Computed values

With HSE06 ΔSCF on r2SCAN+rVV10 geometries, we obtain for an Al atom (bonded to O and 2 C, and to F of the surface) of intact adsorbed AlMe2(OiPr) on β-Si3N4 (0001) covered by 6.0 F and 6.0 NH per square nanometre (at a coverage of 0.67/nm²) (remark: its lab check passed, but had no case like this; its calibration, in a metal, may not carry over; at best metastable, as a reacted form is lower) a binding energy Eb of the aluminum 2p3/2 level with respect to the vacuum level of the surface without adsorbates (calibrated to one measured line) of 78.44 eV. Calculations on a surface Al atom (bonded to 2 F and 3 O, and to C of the adsorbate; 0.8 Å below the adsorbate-free surface's top heavy atom) beside reacted CH2 (turned into CH2F (with F from the slab, on Al)) on fluorine-terminated alpha-Al2O3(0001) with 15.3 bridging fluorine atoms per square nanometer (at a coverage of 0.73/nm²) with PBEsol ΔSCF on r2SCAN+rVV10 geometries (remark: its lab check passed, but had no case like this; its calibration, in a metal, may not carry over; other products may be lower) yield a binding energy Eb of the aluminum 2p3/2 level with respect to the vacuum level of the surface without adsorbates (calibrated to one measured line) of 80.90 eV. Calculations on a surface Al atom (bonded to 9 Al, and to B of the adsorbate; 0.1 Å above the adsorbate-free surface's top heavy atom) beside the adsorbed product of the step BH3 → BH2* + H* on bare (111)-oriented aluminum surface (at a coverage of 0.91/nm²) with PBEsol ΔSCF on r2SCAN+rVV10 geometries (remark: its lab check passed, but had no case like this; the product may have lower forms) yield an EB(Al 2p3/2) (EF = 0, calibrated to one experimental line) of 72.52 eV and an Al 2p3/2 CLS relative to the substrate component of -0.12 eV. Calculations on an Al atom (in AlCl; bonded to Cl, and to 3 O of the surface) of the adsorbed product of the step O-H* + O-AlMeCl* → (O)2AlCl* + CH4 (earlier: AlMe2Cl monomer binds at O-H and loses Me as CH4) on hydroxylated h-La2O3(0001) with 10.0 OH nm⁻² (at a coverage of 0.83/nm²) with PBEsol ΔSCF on r2SCAN+rVV10 geometries (remark: its lab check passed, but had no case like this; one of several forms of this termination; the surface is metastable, as it has a lower form; its calibration, in a metal, may not carry over; the product may have lower forms; a little less sure, as it converged slowly) yield a binding energy Eb of the aluminum 2p3/2 level with respect to the vacuum level of the surface without adsorbates (calibrated to one measured line) of 76.54 eV. Calculations on a surface Al atom (bonded to 3 N, and to N of the adsorbate; 0.1 Å above the adsorbate-free surface's top heavy atom; one of 3 alike) beside reacted W(NtBu)2(NMe2)2 (split into C10H24N3W (on Al and N) and C2H6N (on Al)) on pristine AlN (10-10) facet (at a coverage of 0.59/nm²) with PBEsol ΔSCF on r2SCAN+rVV10 geometries (remark: its lab check passed, but had no case like this; its calibration, in a metal, may not carry over; other products may be lower) yield a binding energy Eb of the aluminum 2p3/2 level with respect to the vacuum level of the surface without adsorbates (calibrated to one measured line) of 77.59 eV. Calculations on an Al atom (in C3H11AlN; bonded to 2 H and N, and to 3 Mo of the surface) of reacted AlH3(NMe3) (split into C3H11AlN (on Mo) and H (on Mo)) on bare Mo(110) (coverage 0.89 per nm²) with PBEsol ΔSCF on r2SCAN+rVV10 geometries (remark: its lab check passed, but had no case like this; its calibration, in a metal, may not carry over; other products may be lower) yield an EB(Al 2p3/2) (EF = 0, calibrated to one experimental line) of 72.94 eV. With HSE06 ΔSCF on r2SCAN+rVV10 geometries, we obtain for an Al atom (bonded to 3 Cl, and to 2 O of the surface) of intact adsorbed AlCl3 on clean monoclinic HfO2(001) slab (at a coverage of 0.95/nm²) (remark: its lab check passed, but had no case like this; the surface is metastable, as it has a lower form; its calibration, in a metal, may not carry over; at best metastable, as a reacted form is lower) a binding energy Eb of the aluminum 2p3/2 level with respect to the vacuum level of the surface without adsorbates (calibrated to one measured line) of 79.78 eV. With PBEsol ΔSCF on r2SCAN+rVV10 geometries, we obtain for an Al atom (in C2H6Al; bonded to 2 C, and to 3 Ag of the surface) of the adsorbed product of the step AlMe3 → AlMe2* + Me* on bare (111)-oriented silver surface (at a coverage of 0.87/nm²) (remark: its lab check passed, but had no case like this; its calibration, in a metal, may not carry over; the product may have lower forms) an EB(Al 2p3/2) (EF = 0, calibrated to one experimental line) of 72.78 eV.